Calculations on HfSi(210) (FeB structure) covered by Nb(110) with r²SCAN+rVV10 yield an interface distance d<sub>int</sub> of 1.92 Å. With r2SCAN, we obtain for RhGa deposited on α-Ga<sub>2</sub>O<sub>3</sub>(11-20) a specific interfacial energy of 1.86 J m-2. With r²SCAN+rVV10, we obtain for HfSiO<sub>4</sub>(101) (zircon structure) covered by Rh(111) an interface distance d<sub>int</sub> of 2.24 Å. Calculations on Ga on ZnO(000-1) with r2SCAN yield a specific interfacial energy of 0.53 J m-2. With r2SCAN, we obtain for TiNi deposited on 6H-SiC(000-1) a specific interfacial energy of 1.12 J m-2. With r²SCAN with HSE06 band edges, we obtain for Pd2Ga on InGaP2(001) (remark: this method failed its lab check) an n-type Schottky barrier height of 1.09 eV and a p-type Schottky barrier height of 0.64 eV. Calculations on a P6<sub>3</sub>mc GaN(11-20)/P4<sub>2</sub>/mbc SeO<sub>2</sub>(100) heterostructure with r²SCAN+rVV10 with HSE06 band edges yield a VBO (film relative to the substrate) of 2.45 eV and a CBO (film relative to the substrate) of 0.63 eV. Calculations on RhGa deposited on GaN(000-1) with r2SCAN yield a specific interfacial energy of 1.96 J m-2. Calculations on the R-3m CsICl<sub>2</sub>(10-11)/P-4m2 HgCdTe<sub>2</sub>(112) [zincblende (110)] interface with r²SCAN+rVV10 yield a work per unit area to separate the interface into two free surfaces of 0.48 J m-2, a d<sub>min</sub> (film–substrate) of 2.49 Å and an interfacial dipole energy of 0.93 eV. Calculations on β-Al0.5Ga1.5O3/β-Al1.5Ga0.5O3 on β-Al1.25Ga0.75O3(010) with a dielectric-dependent hybrid with spin–orbit coupling (remark: this method failed a lab check: barrier for holes) yield a VBO (first layer relative to the second layer) of 0.228 eV. With r²SCAN+rVV10, we obtain for ZrN(001) (rock salt structure) covered by Au(001) a reversible work per unit area to separate the interface into two free surfaces of 2.44 J m-2, an adhesion energy W<sub>ad</sub> (capped at twice the metal's surface energy) of 2.44 J m-2, a contact angle θ of 41 ° and an interface distance d<sub>int</sub> of 2.39 Å. Calculations on the Fm-3m Pd(111)/Pnma GeS(100) interface with r²SCAN+rVV10 yield a d<sub>min</sub> (film–substrate) of 2.37 Å and an interfacial dipole energy of 1.07 eV. With r²SCAN+rVV10 with HSE06 band edges, we obtain for a R-3 CrCl<sub>3</sub>(0001)/Fm-3m MgO(100) heterostructure a VBO (film relative to the substrate) of -2.02 eV and a CBO (film relative to the substrate) of -4.80 eV. With r²SCAN+rVV10, we obtain for R-3 BaSnF6 (10-10) covered by P21212 Pd7Se4 (100) a d<sub>min</sub> (film–substrate) of 2.37 Å. Calculations on Ga(010)/monolayer MoSe<sub>2</sub> with r²SCAN+rVV10 yield an unrelaxed work of separation W<sub>sep</sub> of 0.546 J m-2, a vertical distance between the monolayer and the surface of 2.706 Å, a contact work function of 4.754 eV and a vacuum level change (sheet-covered minus bare surface) of -0.267 eV. With r²SCAN with HSE06 band edges, we obtain for NbB<sub>2</sub> deposited on Cd<sub>2</sub>SeTe(001) (remark: this method failed a lab check: a barrier's change between two contacts on one III–V crystal; this method failed a lab check: a barrier's change between two nitrides or other such compounds on Si or Ge) an n-type Schottky barrier height of -0.22 eV and a p-type Schottky barrier height of 1.31 eV.